Calculated properties

Task: estimate the r²SCAN shifted to the HSE06 gap result for FrIF2 in R-3m, No. 166.
Answer: ordinary refractive index at 589 nm 1.54 and refractive index for 589 nm light polarised parallel to the c-axis 1.75

Task: estimate the r²SCAN+rVV10 result for Ba8Rh2Pt in C2/m.
Answer: heat of formation -0.28 eV atom⁻¹

Q: What does r²SCAN+rVV10 give for RbNa2NpI6 in R3, No. 146?
A: The mean atomic volume is 42.4 Å³ per atom.

Task: estimate the DFT-r2SCAN result for V6FeAl in Pm-3, No. 200.
Answer: elastic stiffness C11 324 GPa, elastic stiffness C12 93.2 GPa and elastic stiffness C44 75.1 GPa

Task: estimate the DFT-r2SCAN result for CoNi8 in I4/mmm, No. 139.
Answer: 450 nm reflectance 70 %, 550 nm reflectance 68 %, 633 nm reflectance 69 % and 650 nm reflectance 69 %

Q: What does DFT-r2SCAN give for SrScCmO4 in Cmc21?
A: The energy above the convex hull is 48 meV atom⁻¹, the atomisation energy per atom is 6.45 eV atom⁻¹, the mass density is 7.32 g/cc, the total moment μ_tot is 0.00 μB per formula unit and the formation energy with SOC is -3.442 eV atom⁻¹.

Q: What does DFT-r2SCAN give for CsLa(SO4)2 (caesium lanthanum sulfate) in P2_1/c, No. 14?
A: The energy above the convex hull is 0.0 meV atom⁻¹, the atomisation energy per atom is 5.07 eV atom⁻¹ and the mass density is 4.07 g/cc.
As measured, CsLa(SO4)2 (P21/c) has a density of 4.19 g/cm³ (monoclinic).

Task: estimate the DFT-r2SCAN result for TiNi2Zn in P4/mmm.
Answer: minimum titanium–nickel bond distance d_min 2.53 Å and minimum nickel–zinc bond distance d_min 2.54 Å

Task: estimate the r²SCAN+rVV10 result for CeSn2I8 in C2/m, No. 12.
Answer: mean atomic volume 43.3 Å³ per atom

Q: What does DFT-r2SCAN give for SrCuV2O7 in Pnma, No. 62?
A: The mass density is 4.16 g/cc.

Q: What does r²SCAN+rVV10 give for C6H8MnN2O4S in Cmcm, No. 63?
A: The total magnetic moment per atom is 0.00 μB per atom.

Task: estimate the r²SCAN + spin-orbit coupling result for CaZnF4 in Cmc2_1, No. 36.
Answer: energy separation of the spin-split valence bands 3 meV and conduction-band spin splitting 0.00 meV

Task: estimate the r²SCAN shifted to the HSE06 gap result for Cs3KAu2O in Immm, No. 71.
Answer: refractive index extrapolated to infinite wavelength 1.99, optical permittivity ε_opt 3.96, real refractive index (589 nm) 2.19, Δn (long-wavelength limit) 0.182, birefringence (λ = 589 nm) 0.460 and direct absorption onset at α = 1 μm⁻¹ 1.93 eV

Q: What does DFT-HSE06 give for Li2NbCl6 in Pnnm, No. 58?
A: The theoretical smallest valence-to-conduction band separation at the same k-point is 1.73 eV.

Task: estimate the DFT-r2SCAN result for Ca4Pd3Ag in Pmm2, No. 25.
Answer: ⟨q_Bader⟩(Ca) 1.35 e, ⟨q_Bader⟩(Pd) -1.43 e and ⟨q_Bader⟩(Ag) -1.11 e

Q: What does r²SCAN+rVV10 give for Cs2RbTaPo4 in I-42m, No. 121?
A: The minimum tantalum–polonium bond distance d_min is 2.71 Å, the minimum rubidium–polonium bond distance d_min is 3.62 Å and the minimum cesium–polonium bond distance d_min is 3.77 Å.